Simulation summary

Crystal  Symmetry  Case  Method  Remark  Result
amorphous oxide with a metal composition of In:Ga:Zn = 1:3:6  -  O atom (bonded to 1 Ga and 3 Zn; 3.29 Å from the defect) at interstitial H (charge -1; as a hydroxyl; nearest metals Zn at 2.4 Å, Ga at 2.4 Å, Ga at 2.6 Å, Ga at 2.8 Å and Zn at 3.1 Å)  r2SCAN  not checked against measurements; a learned potential made the glass; metals trap two of the electrons, and in HSE06 such forms are almost never as stable as charge +1; without the cell's charged background, about 0.2 eV higher per unit of positive charge; with the core hole its sign may differ  O 1s binding energy shift in the initial-state approximation, relative to the O mean in the pristine film 0.16 eV; initial-state O 1s core-level binding energy shift relative to the same atom in the defect-free structure 0.06 eV
beta-Ga<sub>2</sub>O<sub>3</sub>  C2/m  Be<sub>Ga</sub>-Ca<sub>Ga</sub>, charge -1, spin 1/2, on the Ga site with 4 O at a mean 1.84 Å and the Ga site with 6 O at a mean 2.00 Å, about C1 symmetry, nucleus: Ca with 6 O at 2.15 to 2.35 Å, part of the defect, 2.33 Å from the atom with the most spin  r²SCAN on HSE06 geometries  -  quadrupole coupling constant e²qQ/h of ⁴³Ca -3.89 MHz; site spin magnetisation (Voronoi-cell integration) -0.001 electrons
the gas-phase reaction LaCp2(SH) → LaCp2 + SH  -  -  a collision-limit estimate on CCSD(T)//PBE0-D3(BJ)  not checked against measurements; a large T1 diagnostic  common logarithm of an upper bound on the high-pressure-limit rate constant in s⁻¹ at 200 °C -26.5; common logarithm of an upper bound on the high-pressure-limit rate constant in s⁻¹ at 300 °C -18.7; common logarithm of an upper bound on the high-pressure-limit rate constant in s⁻¹ at 400 °C -13.3
polar orthorhombic (Pca21) HfO2 with Al on 6.25% of the cation sites and Ta on 6.25% of the cation sites  -  clamped to the polar phase's (001) plane at -2% biaxial strain, in its own lowest orientation, one quasi-random Hf28Al2Ta2O64 cell  PBEsol  not checked against measurements  short lattice constant of the pseudocubic cell 4.881 angstrom; b<sub>pc</sub> (a<sub>pc</sub> ≤ b<sub>pc</sub> ≤ c<sub>pc</sub>) 5.125 angstrom; long-axis lattice parameter of the pseudocubic cell 5.242 angstrom
gas-phase reaction of ZrCl4 with (CH3)2NNH2 to form Zr(CH3N(CH3)NH)Cl3 by proton transfer and HCl elimination  -  -  transition-state theory with Eckart tunneling on CCSD(T)//ωB97X-D3(BJ)  the same calculation in ωB97M-V missed its lab check on rates; its basis overbinds saddles with such heavy atoms, so the barrier is probably too low  base-10 logarithm of the limiting high-pressure rate constant k<sub>∞</sub> in cm³ molecule⁻¹ s⁻¹ at 100 °C -15.3; base-10 logarithm of the limiting high-pressure rate constant k<sub>∞</sub> in cm³ molecule⁻¹ s⁻¹ at 200 °C -15.2; base-10 logarithm of the limiting high-pressure rate constant k<sub>∞</sub> in cm³ molecule⁻¹ s⁻¹ at 300 °C -15.1; base-10 logarithm of the limiting high-pressure rate constant k<sub>∞</sub> in cm³ molecule⁻¹ s⁻¹ at 400 °C -15.0
InCl<sub>3</sub>···CH<sub>3</sub>SH precursor complex on the gas-phase protolysis pathway to In(CH<sub>3</sub>S)Cl<sub>2</sub> + HCl  -  calculated as a singlet  r²SCAN-D4//ωB97X-D3(BJ)  not checked against measurements  ΔH_298 with respect to the isolated reactants -90.9 kJ/mol
cyclo[CH<sub>2</sub>CH<sub>2</sub>CH<sub>2</sub>CH<sub>2</sub>CH<sub>2</sub>]* → cyclo[CH<sub>2</sub>CH<sub>2</sub>CH<sub>2</sub>CH<sub>2</sub>CH]* + H* on the Al/Cu-terminated η2-CuAl(001) surface (axes b < c < a)  -  -  harmonic transition-state theory on r²SCAN+rVV10//rev-vdW-DF2  the same calculation in rev-vdW-DF2 missed its lab check on barriers  base-10 logarithm of the forward reaction rate constant in s⁻¹ at 200 °C -0.3; base-10 logarithm of the forward reaction rate constant in s⁻¹ at 300 °C 1.8; base-10 logarithm of the forward reaction rate constant in s⁻¹ at 400 °C 3.3; log10 of the reverse reaction rate per site in s⁻¹ at unit coverages and 300 °C 1.6; log10 of the reactive sticking coefficient at 300 °C -10.2
erbium-doped HfO<sub>2</sub> in the polar Pca2_1 phase, Er on 6.25% of cation sites with compensating V_O on 1.56% of O sites  -  (001) thin film, in-plane biaxial strain -2%, one Hf<sub>30</sub>Er<sub>2</sub>O<sub>63</sub> quasirandom supercell, homogeneous ferroelectric switching along the polar/spacer layer-exchange path  r2SCAN  the same calculation in r2SCAN+rVV10 missed its lab check; real films switch at far lower fields  intrinsic E<sub>c</sub> from the steepest slope of the path (forward) 15.1 MV/cm; E<sub>c</sub>,int from the path's maximum slope, backward direction 11.9 MV/cm
corundum (Al<sub>2</sub>O<sub>3</sub>)  -  C<sub>O</sub>-Zr<sub>Al</sub>, charge 0, spin 1/2, about C1 symmetry, nucleus: Zr with 5 O at 2.00 to 2.18 Å and 1 C at 2.04 Å, part of the defect, 2.04 Å from the atom with the most spin  HSE06  -  ⁹¹Zr quadrupole coupling constant C<sub>Q</sub> 19.6 MHz; η 0.67; site spin magnetisation (Voronoi-cell integration) 0.081 electrons; l = 0 projected spin population in the atom's PAW sphere 0.029 electrons; integrated p spin density inside the atomic PAW sphere 0.014 electrons; atomic d spin population ρ<sub>d</sub> (PAW sphere) 0.048 electrons
hydroxylated α-cristobalite SiO<sub>2</sub>(101) (single silanols, 4.9 OH/nm²)  -  reaction O-InEt2* + NH3 → O-InEt(NH2)* + C2H6 (co-reactant's ligand exchange; following O-H* + InEt3 → O-InEt2* + C2H6; the grafted In is bonded to one O and one OH of the surface), A<sub>cell</sub> = 1.63 nm²  r²SCAN+rVV10  -  length of the newly formed In–N bond in the product 2.09 angstrom; length of the newly formed H–O bond in the product 1.03 angstrom
clean GaN(10-10)  -  reaction NH3 → NH2* + H* (dissociative adsorption), in-plane supercell area 0.99 nm²  HSE06-D3(BJ)//r²SCAN+rVV10  not checked against measurements  E<sub>ads</sub> of the unreacted molecule (negative = bound) -1.62 eV; reaction energy with the separated reactants as the zero of energy, to the product -1.69 eV; reaction energy for the lowest-energy site found, from separated reactants to product -2.11 eV
amorphous Ga-Zn mixed oxide with a molar Ga-to-Zn ratio of 1:2  -  Ga atom (bonded to 4 O at 1.80 to 1.90 Å) (the higher in coupling of 2 such), quenched structure 5, no defects  LAK on r²SCAN geometries  such values missed their lab check; a learned potential made the glass  ⁷¹Ga QCC (C_Q) -10.6 MHz